Relaxed structures from a DFT study of V at the (11-22)[1-100] symmetric tilt grain boundary in hcp Ru

They can include metastable forms and reference structures, such as a clean host or a free molecule. Learned potentials proposed many of the starting structures, and made any amorphous part.

A periodic cell (Ru175V), relaxed in r2SCAN with the first 24 atoms held:
176
Lattice="9.3673 5.0477 0 0 10.0955 0 0 0 25.3809" pbc="T T T"
Ru 0.763 2.331 0
Ru 1.579 4.855 0
Ru 6.263 4.855 0
Ru 0.763 7.378 0
Ru 5.446 7.378 0
Ru 1.579 9.902 0
Ru 6.263 9.902 0
Ru 5.446 12.426 0
Ru 3.11 3.063 1.249
Ru 3.916 5.587 1.249
Ru 8.599 5.587 1.249
Ru 3.11 8.111 1.249
Ru 7.793 8.111 1.249
Ru 3.916 10.635 1.249
Ru 8.599 10.635 1.249
Ru 7.793 13.159 1.249
Ru 3.11 3.063 24.132
Ru 3.916 5.587 24.132
Ru 8.599 5.587 24.132
Ru 3.11 8.111 24.132
Ru 7.793 8.111 24.132
Ru 3.916 10.635 24.132
Ru 8.599 10.635 24.132
Ru 7.793 13.159 24.132
Ru 1.579 1.25 2.324
Ru 0.761 3.771 2.326
Ru 5.446 3.772 2.325
Ru 1.58 6.295 2.321
Ru 6.263 6.297 2.323
Ru 0.762 8.82 2.327
Ru 5.445 8.819 2.326
Ru 6.263 11.344 2.323
Ru 3.118 4.495 3.508
Ru 7.801 4.496 3.507
Ru 3.905 7.019 3.506
Ru 8.59 7.019 3.505
Ru 3.119 9.544 3.508
Ru 7.802 9.544 3.508
Ru 3.906 12.067 3.506
Ru 8.59 12.067 3.506
Ru 1.561 2.69 4.624
Ru 0.782 5.218 4.624
Ru 5.464 5.216 4.625
Ru 1.562 7.741 4.627
Ru 6.244 7.739 4.625
Ru 0.782 10.264 4.625
Ru 5.465 10.265 4.625
Ru 6.244 12.786 4.625
Ru 3.903 3.429 5.787
Ru 3.121 5.952 5.791
Ru 7.806 5.954 5.787
Ru 3.906 8.474 5.784
Ru 8.589 8.479 5.785
Ru 3.121 11.001 5.786
Ru 7.803 11.003 5.786
Ru 8.588 13.524 5.784
Ru 0.778 1.619 6.908
Ru 1.563 4.142 6.907
Ru 6.245 4.137 6.906
Ru 0.779 6.662 6.912
Ru 5.465 6.665 6.907
Ru 1.559 9.183 6.91
Ru 6.246 9.186 6.906
Ru 5.463 11.711 6.91
Ru 3.12 2.352 8.076
Ru 3.903 4.877 8.068
Ru 8.586 4.877 8.068
Ru 3.123 7.402 8.07
Ru 7.806 7.401 8.066
Ru 3.903 9.927 8.072
Ru 8.584 9.925 8.07
Ru 7.808 12.446 8.072
Ru 0.784 3.063 9.209
Ru 5.457 3.072 9.191
Ru 1.568 5.585 9.194
Ru 6.248 5.598 9.185
Ru 0.778 8.122 9.186
Ru 5.463 8.123 9.186
Ru 1.578 10.644 9.179
Ru 6.249 10.644 9.19
Ru 3.098 3.79 10.38
Ru 3.922 6.326 10.368
Ru 8.589 6.32 10.363
Ru 3.104 8.846 10.373
Ru 7.795 8.841 10.375
Ru 3.904 11.368 10.366
Ru 8.609 11.37 10.362
Ru 7.788 13.891 10.366
Ru 0.761 4.514 11.434
Ru 5.457 4.509 11.445
Ru 1.581 7.037 11.441
Ru 6.259 7.033 11.446
Ru 0.775 9.571 11.434
Ru 5.45 9.555 11.445
Ru 6.258 12.078 11.444
V 1.556 1.969 11.465
Ru 3.935 2.721 12.701
Ru 3.101 5.238 12.687
Ru 7.794 5.24 12.687
Ru 3.923 7.755 12.698
Ru 8.623 7.756 12.681
Ru 3.116 10.286 12.686
Ru 7.793 10.286 12.69
Ru 8.603 12.809 12.696
Ru 1.587 1.991 13.902
Ru 0.771 4.507 13.932
Ru 5.463 4.509 13.939
Ru 1.577 7.034 13.941
Ru 6.262 7.031 13.94
Ru 0.78 9.564 13.924
Ru 5.458 9.553 13.938
Ru 6.271 12.081 13.941
Ru 3.113 3.797 15.01
Ru 3.928 6.323 15.016
Ru 8.611 6.322 15.009
Ru 3.11 8.846 15.019
Ru 7.792 8.849 15.017
Ru 3.924 11.37 15.008
Ru 8.611 11.37 15.014
Ru 7.796 13.894 15.018
Ru 0.778 3.078 16.19
Ru 5.464 3.075 16.194
Ru 1.57 5.599 16.195
Ru 6.254 5.599 16.196
Ru 0.779 8.124 16.191
Ru 5.464 8.122 16.195
Ru 1.571 10.646 16.196
Ru 6.251 10.645 16.197
Ru 3.124 2.356 17.309
Ru 3.907 4.878 17.313
Ru 8.592 4.88 17.312
Ru 3.126 7.403 17.311
Ru 7.81 7.403 17.311
Ru 3.909 9.928 17.314
Ru 8.594 9.923 17.311
Ru 7.81 12.45 17.311
Ru 0.782 1.62 18.472
Ru 1.566 4.143 18.475
Ru 6.249 4.142 18.474
Ru 0.783 6.666 18.473
Ru 5.466 6.666 18.474
Ru 1.564 9.193 18.469
Ru 6.249 9.189 18.475
Ru 5.466 11.714 18.474
Ru 3.908 3.43 19.595
Ru 3.124 5.955 19.596
Ru 7.809 5.954 19.596
Ru 3.907 8.478 19.595
Ru 8.591 8.477 19.596
Ru 3.124 11.003 19.595
Ru 7.809 11.002 19.595
Ru 8.591 13.525 19.596
Ru 1.564 2.692 20.758
Ru 0.782 5.216 20.756
Ru 5.466 5.216 20.757
Ru 1.564 7.74 20.758
Ru 6.247 7.739 20.758
Ru 0.783 10.264 20.755
Ru 5.466 10.265 20.757
Ru 6.248 12.788 20.758
Ru 3.121 4.496 21.874
Ru 7.804 4.498 21.874
Ru 3.909 7.021 21.876
Ru 8.593 7.02 21.875
Ru 3.121 9.545 21.874
Ru 7.804 9.545 21.875
Ru 3.909 12.068 21.875
Ru 8.593 12.068 21.875
Ru 1.581 1.25 23.057
Ru 0.763 3.773 23.056
Ru 5.447 3.773 23.056
Ru 1.581 6.298 23.057
Ru 6.264 6.298 23.056
Ru 0.763 8.821 23.055
Ru 5.447 8.821 23.055
Ru 6.264 11.346 23.057

A periodic cell (Ru175V), relaxed in r2SCAN with the first 24 atoms held:
176
Lattice="9.3673 5.0477 0 0 10.0955 0 0 0 25.3809" pbc="T T T"
Ru 0.763 2.331 0
Ru 1.579 4.855 0
Ru 6.263 4.855 0
Ru 0.763 7.378 0
Ru 5.446 7.378 0
Ru 1.579 9.902 0
Ru 6.263 9.902 0
Ru 5.446 12.426 0
Ru 3.11 3.063 1.249
Ru 3.916 5.587 1.249
Ru 8.599 5.587 1.249
Ru 3.11 8.111 1.249
Ru 7.793 8.111 1.249
Ru 3.916 10.635 1.249
Ru 8.599 10.635 1.249
Ru 7.793 13.159 1.249
Ru 3.11 3.063 24.132
Ru 3.916 5.587 24.132
Ru 8.599 5.587 24.132
Ru 3.11 8.111 24.132
Ru 7.793 8.111 24.132
Ru 3.916 10.635 24.132
Ru 8.599 10.635 24.132
Ru 7.793 13.159 24.132
Ru 1.58 1.25 2.322
Ru 0.762 3.771 2.325
Ru 5.445 3.771 2.325
Ru 1.58 6.297 2.321
Ru 6.263 6.296 2.322
Ru 0.762 8.82 2.329
Ru 5.446 8.818 2.325
Ru 6.263 11.343 2.322
Ru 3.117 4.498 3.508
Ru 7.801 4.495 3.505
Ru 3.909 7.02 3.504
Ru 8.591 7.018 3.505
Ru 3.119 9.543 3.507
Ru 7.803 9.544 3.507
Ru 3.905 12.067 3.507
Ru 8.589 12.065 3.509
Ru 1.56 2.692 4.624
Ru 0.778 5.22 4.62
Ru 5.465 5.216 4.623
Ru 1.563 7.736 4.625
Ru 6.246 7.738 4.623
Ru 0.783 10.259 4.626
Ru 5.466 10.263 4.623
Ru 6.244 12.789 4.621
Ru 3.905 3.429 5.784
Ru 3.129 5.96 5.788
Ru 7.808 5.955 5.787
Ru 3.903 8.476 5.786
Ru 8.59 8.477 5.79
Ru 3.122 11.003 5.786
Ru 7.804 11.004 5.784
Ru 8.59 13.524 5.784
Ru 0.774 1.62 6.914
Ru 1.56 4.14 6.916
Ru 6.246 4.141 6.905
Ru 0.781 6.652 6.917
Ru 5.463 6.663 6.908
Ru 1.562 9.188 6.907
Ru 6.247 9.187 6.907
Ru 5.467 11.713 6.906
Ru 3.128 2.359 8.075
Ru 3.9 4.874 8.07
Ru 8.59 4.88 8.069
Ru 3.126 7.405 8.063
Ru 7.814 7.4 8.065
Ru 3.907 9.926 8.067
Ru 8.599 9.914 8.074
Ru 7.81 12.456 8.067
V 0.774 3.07 9.18
Ru 5.462 3.075 9.187
Ru 1.565 5.594 9.184
Ru 6.251 5.599 9.186
Ru 0.773 8.124 9.185
Ru 5.463 8.122 9.187
Ru 6.251 10.645 9.183
Ru 1.568 10.651 9.183
Ru 3.101 3.787 10.357
Ru 3.924 6.319 10.366
Ru 8.616 6.33 10.356
Ru 3.108 8.842 10.372
Ru 7.793 8.851 10.373
Ru 3.92 11.374 10.362
Ru 8.611 11.367 10.366
Ru 7.793 13.889 10.37
Ru 1.569 1.994 11.431
Ru 0.759 4.5 11.43
Ru 5.454 4.507 11.444
Ru 1.576 7.032 11.441
Ru 6.261 7.031 11.442
Ru 0.767 9.569 11.433
Ru 5.452 9.555 11.441
Ru 6.26 12.077 11.441
Ru 3.928 2.714 12.691
Ru 3.108 5.239 12.693
Ru 7.791 5.236 12.691
Ru 3.924 7.763 12.69
Ru 8.61 7.76 12.686
Ru 3.109 10.284 12.687
Ru 7.792 10.289 12.689
Ru 8.609 12.812 12.691
Ru 1.579 1.983 13.94
Ru 0.773 4.507 13.937
Ru 5.455 4.507 13.939
Ru 1.576 7.031 13.937
Ru 6.261 7.032 13.938
Ru 0.774 9.555 13.937
Ru 5.453 9.556 13.939
Ru 6.262 12.078 13.94
Ru 3.109 3.797 15.012
Ru 3.923 6.322 15.015
Ru 8.609 6.321 15.013
Ru 3.106 8.844 15.015
Ru 7.791 8.845 15.012
Ru 3.924 11.37 15.015
Ru 8.609 11.37 15.017
Ru 7.792 13.892 15.012
Ru 0.781 3.074 16.187
Ru 5.463 3.074 16.195
Ru 1.569 5.599 16.196
Ru 6.251 5.597 16.196
Ru 0.779 8.123 16.195
Ru 5.463 8.122 16.194
Ru 1.567 10.645 16.198
Ru 6.252 10.645 16.196
Ru 3.125 2.354 17.312
Ru 3.906 4.878 17.313
Ru 8.589 4.878 17.313
Ru 3.125 7.403 17.312
Ru 7.809 7.402 17.312
Ru 3.906 9.927 17.313
Ru 8.59 9.924 17.312
Ru 7.808 12.451 17.313
Ru 0.781 1.618 18.474
Ru 1.563 4.141 18.473
Ru 6.248 4.141 18.475
Ru 0.781 6.665 18.474
Ru 5.465 6.665 18.474
Ru 1.564 9.189 18.475
Ru 6.248 9.188 18.474
Ru 5.465 11.713 18.474
Ru 3.907 3.429 19.596
Ru 3.124 5.953 19.596
Ru 7.807 5.954 19.596
Ru 3.907 8.476 19.596
Ru 8.591 8.477 19.596
Ru 3.124 11.001 19.596
Ru 7.807 11.001 19.596
Ru 8.59 13.524 19.596
Ru 1.563 2.691 20.758
Ru 0.782 5.215 20.757
Ru 5.465 5.215 20.757
Ru 1.563 7.739 20.758
Ru 6.247 7.739 20.758
Ru 0.782 10.263 20.757
Ru 5.466 10.263 20.757
Ru 6.247 12.787 20.759
Ru 3.12 4.497 21.874
Ru 7.803 4.497 21.874
Ru 3.909 7.02 21.876
Ru 8.592 7.019 21.875
Ru 3.12 9.544 21.875
Ru 7.803 9.544 21.874
Ru 3.909 12.067 21.876
Ru 8.592 12.068 21.876
Ru 1.58 1.25 23.057
Ru 0.763 3.772 23.056
Ru 5.446 3.772 23.056
Ru 1.58 6.298 23.057
Ru 6.263 6.298 23.057
Ru 0.763 8.821 23.056
Ru 5.446 8.82 23.055
Ru 6.264 11.345 23.057

A periodic cell (Ru175V), relaxed in r2SCAN with the first 24 atoms held:
176
Lattice="9.3673 5.0477 0 0 10.0955 0 0 0 25.3809" pbc="T T T"
Ru 0.763 2.331 0
Ru 1.579 4.855 0
Ru 6.263 4.855 0
Ru 0.763 7.378 0
Ru 5.446 7.378 0
Ru 1.579 9.902 0
Ru 6.263 9.902 0
Ru 5.446 12.426 0
Ru 3.11 3.063 1.249
Ru 3.916 5.587 1.249
Ru 8.599 5.587 1.249
Ru 3.11 8.111 1.249
Ru 7.793 8.111 1.249
Ru 3.916 10.635 1.249
Ru 8.599 10.635 1.249
Ru 7.793 13.159 1.249
Ru 3.11 3.063 24.132
Ru 3.916 5.587 24.132
Ru 8.599 5.587 24.132
Ru 3.11 8.111 24.132
Ru 7.793 8.111 24.132
Ru 3.916 10.635 24.132
Ru 8.599 10.635 24.132
Ru 7.793 13.159 24.132
Ru 1.579 1.25 2.323
Ru 0.762 3.772 2.326
Ru 5.446 3.771 2.326
Ru 1.58 6.298 2.323
Ru 6.263 6.297 2.324
Ru 0.762 8.82 2.325
Ru 5.446 8.82 2.326
Ru 6.263 11.344 2.323
Ru 3.119 4.497 3.506
Ru 7.803 4.495 3.506
Ru 3.907 7.02 3.508
Ru 8.591 7.018 3.505
Ru 3.118 9.543 3.505
Ru 7.802 9.543 3.506
Ru 3.906 12.066 3.505
Ru 8.59 12.066 3.505
Ru 1.563 2.693 4.625
Ru 0.78 5.218 4.623
Ru 5.465 5.215 4.629
Ru 1.561 7.739 4.624
Ru 6.246 7.737 4.623
Ru 0.784 10.265 4.626
Ru 5.465 10.264 4.625
Ru 6.245 12.787 4.625
Ru 3.909 3.432 5.781
Ru 3.12 5.95 5.787
Ru 7.807 5.954 5.783
Ru 3.905 8.47 5.784
Ru 8.59 8.475 5.783
Ru 3.123 11.001 5.785
Ru 7.806 11.001 5.786
Ru 8.59 13.523 5.784
Ru 0.781 1.616 6.909
Ru 1.557 4.146 6.909
Ru 6.248 4.142 6.904
Ru 0.784 6.663 6.911
Ru 5.464 6.663 6.909
Ru 1.563 9.187 6.906
Ru 6.245 9.188 6.909
Ru 5.463 11.712 6.912
Ru 3.128 2.35 8.078
Ru 3.905 4.862 8.076
Ru 8.586 4.877 8.066
Ru 3.126 7.4 8.068
Ru 7.81 7.403 8.067
Ru 3.913 9.926 8.072
Ru 8.591 9.923 8.067
Ru 7.806 12.448 8.07
Ru 0.785 3.071 9.191
Ru 5.454 3.066 9.194
Ru 1.567 5.599 9.182
Ru 6.249 5.604 9.186
Ru 0.779 8.125 9.186
Ru 5.462 8.125 9.188
Ru 1.57 10.648 9.192
Ru 6.24 10.643 9.181
Ru 3.113 3.783 10.366
Ru 3.932 6.318 10.368
Ru 8.61 6.323 10.364
Ru 3.115 8.848 10.37
Ru 7.791 8.845 10.368
V 3.923 11.369 10.363
Ru 8.607 11.369 10.367
Ru 7.792 13.891 10.365
Ru 1.578 1.976 11.433
Ru 0.768 4.509 11.442
Ru 5.456 4.506 11.443
Ru 1.575 7.03 11.444
Ru 6.256 7.03 11.444
Ru 0.778 9.557 11.441
Ru 5.445 9.566 11.429
Ru 6.262 12.086 11.448
Ru 3.928 2.717 12.693
Ru 3.11 5.243 12.69
Ru 7.793 5.24 12.694
Ru 3.928 7.774 12.68
Ru 8.611 7.761 12.695
Ru 3.112 10.286 12.684
Ru 7.792 10.289 12.691
Ru 8.607 12.81 12.69
Ru 1.585 1.981 13.934
Ru 0.772 4.508 13.938
Ru 5.457 4.511 13.94
Ru 1.573 7.031 13.937
Ru 6.264 7.034 13.935
Ru 0.764 9.556 13.941
Ru 5.45 9.56 13.937
Ru 6.255 12.08 13.942
Ru 3.108 3.798 15.011
Ru 3.925 6.322 15.017
Ru 8.606 6.324 15.017
Ru 3.107 8.842 15.012
Ru 7.791 8.846 15.013
Ru 3.922 11.371 15.018
Ru 8.609 11.37 15.018
Ru 7.791 13.893 15.014
Ru 0.779 3.074 16.193
Ru 5.463 3.076 16.197
Ru 1.568 5.597 16.194
Ru 6.252 5.6 16.197
Ru 0.778 8.122 16.196
Ru 5.463 8.123 16.193
Ru 1.568 10.645 16.197
Ru 6.251 10.645 16.197
Ru 3.123 2.355 17.313
Ru 3.905 4.881 17.313
Ru 8.589 4.879 17.315
Ru 3.124 7.405 17.309
Ru 7.807 7.404 17.313
Ru 3.906 9.927 17.315
Ru 8.589 9.927 17.313
Ru 7.807 12.45 17.313
Ru 0.781 1.618 18.474
Ru 1.563 4.141 18.474
Ru 6.248 4.141 18.474
Ru 0.781 6.666 18.474
Ru 5.464 6.666 18.474
Ru 1.563 9.19 18.474
Ru 6.247 9.19 18.475
Ru 5.464 11.714 18.474
Ru 3.906 3.43 19.597
Ru 3.123 5.953 19.596
Ru 7.807 5.954 19.596
Ru 3.906 8.478 19.596
Ru 8.59 8.477 19.597
Ru 3.123 11.002 19.596
Ru 7.807 11.002 19.596
Ru 8.59 13.525 19.597
Ru 1.563 2.692 20.758
Ru 0.782 5.216 20.758
Ru 5.465 5.216 20.757
Ru 1.563 7.739 20.759
Ru 6.246 7.739 20.759
Ru 0.782 10.264 20.757
Ru 5.465 10.264 20.758
Ru 6.246 12.787 20.759
Ru 3.12 4.497 21.875
Ru 7.803 4.497 21.875
Ru 3.908 7.02 21.876
Ru 8.592 7.02 21.876
Ru 3.12 9.544 21.874
Ru 7.803 9.545 21.875
Ru 3.908 12.068 21.876
Ru 8.592 12.068 21.876
Ru 1.58 1.25 23.057
Ru 0.763 3.773 23.056
Ru 5.446 3.772 23.056
Ru 1.58 6.298 23.057
Ru 6.263 6.298 23.057
Ru 0.763 8.821 23.056
Ru 5.446 8.82 23.056
Ru 6.264 11.346 23.057

A periodic cell (Ru175V), relaxed in r2SCAN with the first 24 atoms held:
176
Lattice="9.3673 5.0477 0 0 10.0955 0 0 0 25.3809" pbc="T T T"
Ru 0.763 2.331 0
Ru 1.579 4.855 0
Ru 6.263 4.855 0
Ru 0.763 7.378 0
Ru 5.446 7.378 0
Ru 1.579 9.902 0
Ru 6.263 9.902 0
Ru 5.446 12.426 0
Ru 3.11 3.063 1.249
Ru 3.916 5.587 1.249
Ru 8.599 5.587 1.249
Ru 3.11 8.111 1.249
Ru 7.793 8.111 1.249
Ru 3.916 10.635 1.249
Ru 8.599 10.635 1.249
Ru 7.793 13.159 1.249
Ru 3.11 3.063 24.132
Ru 3.916 5.587 24.132
Ru 8.599 5.587 24.132
Ru 3.11 8.111 24.132
Ru 7.793 8.111 24.132
Ru 3.916 10.635 24.132
Ru 8.599 10.635 24.132
Ru 7.793 13.159 24.132
Ru 1.58 1.249 2.324
Ru 0.762 3.771 2.325
Ru 5.446 3.771 2.327
Ru 1.579 6.297 2.323
Ru 6.263 6.296 2.323
Ru 0.762 8.819 2.326
Ru 5.446 8.82 2.326
Ru 6.263 11.345 2.323
Ru 3.119 4.496 3.507
Ru 7.803 4.496 3.507
Ru 3.907 7.018 3.505
Ru 8.59 7.019 3.505
Ru 3.119 9.544 3.507
Ru 7.802 9.544 3.507
Ru 3.907 12.067 3.506
Ru 8.591 12.066 3.505
Ru 1.562 2.692 4.624
Ru 0.783 5.217 4.626
Ru 5.465 5.217 4.626
Ru 1.562 7.74 4.625
Ru 6.244 7.739 4.625
Ru 0.782 10.265 4.625
Ru 5.466 10.265 4.626
Ru 6.246 12.788 4.624
Ru 3.905 3.429 5.785
Ru 3.123 5.955 5.786
Ru 7.806 5.954 5.786
Ru 3.907 8.478 5.787
Ru 8.59 8.477 5.784
Ru 3.123 11.002 5.786
Ru 7.806 11.002 5.786
Ru 8.589 13.524 5.784
Ru 0.781 1.618 6.91
Ru 1.565 4.142 6.909
Ru 6.246 4.139 6.91
Ru 0.78 6.667 6.908
Ru 5.465 6.663 6.913
Ru 1.562 9.188 6.906
Ru 6.247 9.186 6.907
Ru 5.464 11.713 6.909
Ru 3.124 2.354 8.068
Ru 3.906 4.876 8.069
Ru 8.587 4.876 8.067
Ru 3.123 7.398 8.071
Ru 7.81 7.403 8.067
Ru 3.904 9.921 8.069
Ru 8.59 9.924 8.067
Ru 7.808 12.449 8.069
Ru 0.782 3.075 9.191
Ru 5.463 3.073 9.196
Ru 1.564 5.601 9.19
Ru 6.25 5.6 9.187
Ru 0.783 8.122 9.186
Ru 5.461 8.123 9.188
Ru 1.567 10.645 9.186
Ru 6.249 10.647 9.185
Ru 3.114 3.786 10.396
Ru 3.924 6.309 10.375
Ru 8.607 6.324 10.366
Ru 3.109 8.843 10.371
Ru 7.792 8.849 10.367
Ru 3.928 11.368 10.365
Ru 8.612 11.369 10.365
Ru 7.789 13.892 10.371
Ru 1.565 1.982 11.45
Ru 0.777 4.508 11.445
Ru 5.459 4.504 11.443
Ru 1.574 7.035 11.44
Ru 6.262 7.04 11.441
Ru 0.769 9.557 11.443
Ru 5.455 9.556 11.443
Ru 6.25 12.079 11.446
V 3.935 2.696 12.692
Ru 7.794 5.242 12.692
Ru 3.112 5.256 12.691
Ru 3.927 7.77 12.693
Ru 8.605 7.767 12.693
Ru 3.114 10.299 12.692
Ru 7.794 10.292 12.692
Ru 8.611 12.811 12.692
Ru 1.568 1.985 13.931
Ru 0.777 4.508 13.937
Ru 5.458 4.503 13.938
Ru 1.576 7.037 13.942
Ru 6.264 7.042 13.941
Ru 0.768 9.557 13.938
Ru 5.455 9.557 13.939
Ru 6.252 12.081 13.936
Ru 3.114 3.785 14.987
Ru 3.924 6.309 15.007
Ru 8.607 6.323 15.017
Ru 3.109 8.842 15.014
Ru 7.792 8.848 15.017
Ru 3.929 11.367 15.017
Ru 8.612 11.368 15.017
Ru 7.789 13.891 15.014
Ru 0.781 3.075 16.192
Ru 5.462 3.073 16.187
Ru 1.565 5.602 16.191
Ru 6.25 5.6 16.194
Ru 0.782 8.122 16.196
Ru 5.46 8.123 16.194
Ru 1.568 10.646 16.195
Ru 6.25 10.647 16.196
Ru 3.124 2.355 17.313
Ru 3.907 4.878 17.313
Ru 8.588 4.878 17.314
Ru 3.123 7.399 17.31
Ru 7.809 7.404 17.314
Ru 3.905 9.922 17.312
Ru 8.591 9.925 17.315
Ru 7.808 12.45 17.312
Ru 0.781 1.619 18.473
Ru 1.565 4.144 18.473
Ru 6.246 4.141 18.472
Ru 0.78 6.667 18.474
Ru 5.465 6.664 18.47
Ru 1.562 9.19 18.475
Ru 6.248 9.187 18.475
Ru 5.464 11.714 18.474
Ru 3.906 3.429 19.596
Ru 3.124 5.955 19.596
Ru 7.807 5.953 19.596
Ru 3.907 8.479 19.594
Ru 8.59 8.477 19.596
Ru 3.123 11.001 19.596
Ru 7.806 11.001 19.596
Ru 8.589 13.524 19.596
Ru 1.563 2.692 20.759
Ru 0.783 5.216 20.756
Ru 5.465 5.215 20.757
Ru 1.563 7.74 20.757
Ru 6.246 7.739 20.758
Ru 0.781 10.264 20.757
Ru 5.466 10.264 20.756
Ru 6.247 12.788 20.758
Ru 3.119 4.496 21.874
Ru 7.803 4.497 21.875
Ru 3.908 7.019 21.876
Ru 8.592 7.02 21.875
Ru 3.12 9.544 21.874
Ru 7.803 9.545 21.874
Ru 3.908 12.068 21.875
Ru 8.592 12.067 21.875
Ru 1.58 1.25 23.057
Ru 0.762 3.772 23.056
Ru 5.446 3.772 23.055
Ru 1.58 6.298 23.057
Ru 6.263 6.298 23.057
Ru 0.763 8.821 23.055
Ru 5.446 8.821 23.055
Ru 6.263 11.346 23.057

A slab (Ru175V, net moment 0.1 μB), relaxed in r2SCAN with the first 24 atoms held:
176
Lattice="9.3673 5.0477 0 0 10.0955 0 0 0 36.82" pbc="T T F"
Ru 3.11 3.058 16.586
Ru 3.917 5.582 16.586
Ru 8.601 5.582 16.586
Ru 3.11 8.106 16.586
Ru 7.793 8.106 16.586
Ru 3.917 10.629 16.586
Ru 8.601 10.63 16.586
Ru 7.793 13.153 16.586
Ru 0.765 2.327 17.836
Ru 1.579 4.851 17.836
Ru 6.262 4.851 17.836
Ru 0.765 7.375 17.836
Ru 5.448 7.375 17.836
Ru 1.579 9.899 17.836
Ru 6.262 9.899 17.836
Ru 5.448 12.423 17.836
Ru 3.112 3.066 19.086
Ru 3.915 5.59 19.086
Ru 8.599 5.59 19.086
Ru 3.112 8.114 19.086
Ru 7.795 8.114 19.086
Ru 3.915 10.637 19.086
Ru 8.599 10.637 19.086
Ru 7.795 13.161 19.086
Ru 1.539 1.993 6.498
Ru 0.804 4.513 6.498
Ru 5.488 4.513 6.497
Ru 1.539 7.041 6.498
Ru 6.223 7.041 6.498
Ru 0.804 9.56 6.497
Ru 5.488 9.56 6.497
Ru 6.223 12.088 6.498
Ru 3.142 3.807 7.473
Ru 3.887 6.331 7.472
Ru 8.571 6.331 7.472
Ru 3.142 8.855 7.473
Ru 7.825 8.855 7.473
Ru 3.887 11.379 7.472
Ru 8.571 11.379 7.472
Ru 7.825 13.903 7.473
Ru 0.764 3.061 8.645
Ru 5.447 3.061 8.645
Ru 1.58 5.585 8.644
Ru 6.264 5.585 8.644
Ru 0.764 8.108 8.645
Ru 5.447 8.108 8.645
Ru 1.58 10.633 8.644
Ru 6.264 10.633 8.644
Ru 3.132 2.359 9.763
Ru 3.895 4.882 9.761
Ru 8.579 4.882 9.761
Ru 3.132 7.407 9.763
Ru 7.815 7.407 9.763
Ru 3.895 9.93 9.761
Ru 8.579 9.93 9.761
Ru 7.815 12.454 9.763
Ru 0.779 1.607 10.931
Ru 1.565 4.131 10.931
Ru 6.249 4.131 10.931
Ru 0.779 6.655 10.931
Ru 5.463 6.655 10.931
Ru 1.565 9.179 10.931
Ru 6.249 9.178 10.931
Ru 5.463 11.703 10.931
Ru 3.905 3.428 12.053
Ru 3.122 5.951 12.052
Ru 7.806 5.951 12.052
Ru 3.906 8.475 12.053
Ru 8.589 8.475 12.053
Ru 3.122 10.999 12.052
Ru 7.806 10.999 12.052
Ru 8.589 13.523 12.053
Ru 1.561 2.684 13.21
Ru 0.783 5.208 13.21
Ru 5.466 5.208 13.21
Ru 1.561 7.731 13.21
Ru 6.245 7.731 13.21
Ru 0.783 10.256 13.21
Ru 5.466 10.256 13.21
Ru 6.245 12.779 13.21
Ru 3.119 4.49 14.332
Ru 7.803 4.49 14.332
Ru 3.91 7.013 14.333
Ru 8.593 7.013 14.333
Ru 3.119 9.538 14.332
Ru 7.803 9.538 14.332
Ru 3.91 12.06 14.333
Ru 8.593 12.06 14.333
Ru 1.579 1.245 15.513
Ru 0.765 3.768 15.511
Ru 5.448 3.768 15.511
Ru 1.58 6.293 15.513
Ru 6.263 6.293 15.513
Ru 0.765 8.816 15.511
Ru 5.448 8.816 15.511
Ru 6.263 11.341 15.513
Ru 1.581 1.255 20.163
Ru 0.763 3.777 20.164
Ru 5.446 3.777 20.164
Ru 1.581 6.303 20.163
Ru 6.263 6.303 20.163
Ru 0.762 8.826 20.163
Ru 5.446 8.825 20.164
Ru 6.264 11.35 20.162
Ru 3.121 4.498 21.343
Ru 7.804 4.497 21.343
Ru 3.909 7.022 21.345
Ru 8.593 7.02 21.342
Ru 3.121 9.546 21.344
Ru 7.804 9.545 21.343
Ru 3.908 12.068 21.343
Ru 8.592 12.068 21.343
Ru 1.564 2.694 22.462
Ru 0.781 5.219 22.459
Ru 5.466 5.215 22.464
Ru 1.562 7.741 22.46
Ru 6.247 7.739 22.46
Ru 0.783 10.265 22.462
Ru 5.465 10.265 22.462
Ru 6.246 12.787 22.461
Ru 3.91 3.429 23.614
Ru 3.118 5.95 23.62
Ru 7.806 5.952 23.616
Ru 3.905 8.473 23.622
Ru 8.591 8.473 23.616
Ru 3.122 11 23.62
Ru 7.805 10.998 23.62
Ru 8.591 13.522 23.617
Ru 6.245 4.157 24.749
Ru 0.785 1.63 24.758
Ru 1.554 4.157 24.756
Ru 0.788 6.675 24.755
Ru 5.467 6.677 24.754
Ru 1.56 9.204 24.753
Ru 6.241 9.204 24.756
Ru 5.465 11.728 24.76
Ru 3.12 2.35 25.9
Ru 3.909 4.858 25.894
Ru 8.586 4.868 25.886
Ru 3.121 7.391 25.891
Ru 7.804 7.392 25.886
Ru 3.916 9.919 25.893
Ru 8.596 9.913 25.886
Ru 7.801 12.437 25.888
Ru 1.548 5.615 27.049
Ru 6.236 5.617 27.048
Ru 0.789 8.139 27.045
Ru 5.475 8.139 27.045
Ru 0.797 3.086 27.052
Ru 5.466 3.08 27.061
Ru 1.552 10.665 27.063
Ru 6.225 10.661 27.052
Ru 3.107 3.792 28.162
Ru 3.929 6.315 28.172
Ru 8.603 6.32 28.174
Ru 7.789 8.844 28.164
Ru 3.099 8.851 28.163
V 3.918 11.356 28.201
Ru 8.605 11.365 28.166
Ru 7.789 13.886 28.171
Ru 1.545 1.996 29.343
Ru 0.799 4.532 29.348
Ru 5.487 4.546 29.329
Ru 1.542 7.052 29.337
Ru 6.227 7.056 29.341
Ru 0.796 9.575 29.332
Ru 5.48 9.567 29.33
Ru 6.213 12.117 29.363
Ru 3.903 2.707 30.294
Ru 7.827 5.244 30.321
Ru 3.149 5.254 30.312
Ru 3.865 7.803 30.306
Ru 8.554 7.784 30.313
Ru 3.177 10.34 30.285
Ru 7.825 10.298 30.311
Ru 8.573 12.818 30.312
